monoclinic NpO2(SO4) (space group P21/c, no. 14) was studied in r²SCAN, where its shortest S–O bond length equals 1.47 Å and its shortest Np–O bond length equals 1.73 Å.
Within r²SCAN+U, Mn5Ti(PO4)6 (space group P1) is found to have a shortest P–O bond length of 1.49 Å, a shortest Mn–O bond length of 1.86 Å and a shortest Ti–O bond length of 1.86 Å.
Within r²SCAN, monoclinic Y6Rh2N (space group P21/c, no. 14) is found to have a shortest Y–N bond length of 2.40 Å and a shortest Y–Rh bond length of 2.75 Å.
Within r²SCAN, hexagonal ZrAuAl (space group P-62m, no. 189) is found to have a shortest Au–Al bond length of 2.61 Å and a shortest Zr–Au bond length of 2.85 Å.
YMg2Al (space group P4/mmm) was studied in r²SCAN, where its NN Mg–Mg separation equals 3.11 Å and its shortest Y–Al bond length equals 3.11 Å.
Ca4Al6WO16 (space group I-43m) was studied in r²SCAN, where its shortest Al–O bond length equals 1.74 Å, its shortest W–O bond length equals 1.77 Å and its shortest Ca–O bond length equals 2.28 Å.
Within r²SCAN+rVV10, orthorhombic SrSbSe3 (space group P212121, no. 19) is found to have a NN Se–Se separation of 2.46 Å, a shortest Sb–Se bond length of 2.57 Å and a shortest Sr–Se bond length of 3.06 Å.
Within r²SCAN, trigonal CaMgCu2Ge2 (space group P-3m1, no. 164) is found to have a shortest Cu–Ge bond length of 2.44 Å, a shortest Mg–Cu bond length of 2.74 Å and a shortest Ca–Ge bond length of 3.10 Å.